Simulation summary

formula & space group & method & result \\
\hline
WAmRa2O6 & Fm-3m & r2SCAN+U & Am 6d PDOS per atom integrated over occupied states 1.2; occupied Am 6d band centre relative to EF -5.16 eV; Am 5f PDOS per atom integrated over occupied states 6.5; occupied Am 5f band centre relative to EF -0.45 eV; W 5d PDOS per atom integrated over occupied states 3.1; occupied W 5d band centre relative to EF -6.17 eV \\
CdTl3Br6 & P2_1/c & r2SCAN+rVV10 & Tl 6s PDOS per atom integrated over occupied states 1.8; occupied Tl 6s band centre relative to EF -4.16 eV; Tl 6p PDOS per atom integrated over occupied states 0.9; Cd 4d PDOS per atom integrated over occupied states 10; occupied Cd 4d band centre relative to EF -8.24 eV; Br 4p PDOS per atom integrated over occupied states 5.4 \\